Within ωB97X-D3(BJ), the product complex of the gas-phase ligand exchange Ni(acac)2 + Al(CH3)3 → Ni(acac)(CH3) + Al(acac)(CH3)2 (triplet; acac: acetylacetonate) is found to have a distance between the Ni and O atoms whose bond is broken in the reaction of 2.05 Å, a MBO(Ni–O) for the bond broken during the reaction of 0.56, a distance between the Al and C atoms whose bond is broken in the reaction of 3.78 Å, a MBO(Al–C) for the bond broken during the reaction of 0.03, a distance between the Ni and C atoms that become bonded in the reaction of 1.99 Å and a MBO(Ni–C) for the bond formed during the reaction of 0.91.
The Ge_{C}–S_{C} center in diamond (C) (charge -1, spin 1/2, about Cs symmetry, nucleus: S with 3 C at 1.71 to 1.97 Å and 1 Ge at 1.98 Å, part of the defect, 1.97 Å from the atom with the most spin) was studied in DD-PBE0 on HSE06 geometries (remark: the isotropic part lacks core polarization), where its ³³S Fermi contact hyperfine coupling equals 111 MHz and its uniaxial hyperfine constant (A∥ − a)/2 of sulfur-33 equals 26.3 MHz.
anatase TiO2 (101) (bulk I41/amd, free-standing slab, 6 cation layers) (2×1 cell, bare, 2 Nd on Ti sites and 1 O vacancy per 39 Å² cell, dopants in the middle layers) was studied in one-shot HSE06 on r2SCAN+rVV10 orbitals and geometries (remark: not checked against measurements), where its solution energy (taking up hexagonal Nd2O3 and giving off rutile TiO2) equals 0.768 eV per Nd.
Within binary-encounter-Bethe (BEB) theory on G0W0 levels//ωB97X-D3(BJ), gaseous GaH2(OSiMe3) (name: dihydrido(trimethylsiloxo)gallium) (remark: not checked against measurements) is found to have a Maxwell-averaged electron ionisation rate coefficient ⟨σv⟩ at Te = 2 eV of 3.4e-16 m³/s, a Maxwell-averaged electron ionisation rate coefficient ⟨σv⟩ at Te = 3 eV of 3.2e-15 m³/s, a Maxwell-averaged electron ionisation rate coefficient ⟨σv⟩ at Te = 5 eV of 2.3e-14 m³/s and a Maxwell-averaged electron ionisation rate coefficient ⟨σv⟩ at Te = 10 eV of 1.2e-13 m³/s.
Within HSE06 on r2SCAN+rVV10 geometries, zinc blende AlN with Li on 4.17% of the cation sites and Si on 8.33% of the cation sites (stress-free, one quasi-random Al42Si4Li2N48 cell) (remark: not checked against measurements) is found to have a ΔE vs. wurtzite (B4) of 80.3 meV per formula unit.
A Ru atom (bonded to 4 O) of intact adsorbed RuO4 on Si0.5Ge0.5(100) with OH and H coadsorbed at the Si and Ge sites, respectively, of every dimer, on alternate sides of the row (areal coverage of 0.82 per square nanometer) was studied in r2SCAN+rVV10 (remark: one random arrangement of the alloy; at best metastable, as a reacted form is lower; a bond of the surface opens), where its minimum Ru–O bond length equals 1.67 Å, its largest bonded Ru–O distance equals 1.91 Å and its height above the topmost non-hydrogen atom of the adsorbate-free surface equals 1.9 Å.
Within r2SCAN+rVV10 on r2SCAN geometries, an additional iridium atom in the amorphous CaMgSi2O6 matrix (0 charge state, average over supercells) (remark: not checked against measurements; a learned potential made the glass) is found to have an energy barrier to migrate 10 Å from the most stable site of 2.60 eV.
W_{In} in monoclinic InGaZnO4 (space group P2/m) (Ga and Zn ordered in rows, charge +1, spin 1, on the In site with 6 O at a mean 2.19 Å, about C2h symmetry, nucleus: W with 6 O at 2.02 to 2.13 Å, part of the defect and with the most spin) was studied in HSE06 (remark: transition-metal guests' couplings missed their lab check; sensitive to the k-mesh; rough, as it's sensitive to the k-mesh; the orbital term is left out, and may be large; the isotropic part lacks core polarization; in a test radical the isotropic part was over 25% off the all-electron value), where its axial part b of the tungsten-183 hyperfine interaction (A∥ = a_iso + 2b) equals 16.6 MHz.
Within r2SCAN, Ag_{i} in alpha-Al2O3 (space group R-3c) (total spin moment of 2 μB in the +3 charge state and 1 μB in the +2 charge state) (remark: the same atoms are lower as another defect) is found to have a ΔQ (+3/+2) of 1.28 amu^½ Å and a maximum atomic displacement between charge states +3 and +2 of 0.13 Å.
Within HSE06, interstitial Cl near the interface of HfO2/SiO2 on Si(001) (model 2) (1.7 Å into the amorphous SiO2 from interface 4, the lower (001) face of Si against SiO2, bonded to 1 Si at charge +1, bonded to 1 Hf + 1 Si at charge -1) (remark: one site in one model; its rebonding leaves an atom further out short of a bond; this method missed its lab check) is found to have a 29Si isotropic hyperfine interaction at the main spin-bearing atom, charge state 0 of -236.7 MHz.
Within LC-ωPBE-D3(BJ)/SMD//B3LYP-D4 with no outer waters, the aqueous conversion of [Ce(C5H8NO2)(H2O)7]²⁺ (tricapped trigonal prismatic, doublet, ligand bound by 1 amine N and 1 carboxyl O) to [Ce(C5H8NO2)(H2O)7]²⁺ (square antiprismatic, doublet, ligand bound by 1 carboxyl O) (ligand, in any protonation state: L-prolinate) (remark: not checked against measurements) is found to have a ΔG°(25 °C) of 6.8 kJ mol⁻¹.
the gas-phase dissociative ionization e⁻ + VH(vinyl)3 → VH(vinyl)2⁺ (rearranged) + C2H3 + 2 e⁻ was studied in PBE0-D3(BJ)//ωB97X-D3(BJ) (remark: not checked against measurements), where its Eth (thermochemical, 0 K) equals 7.72 eV.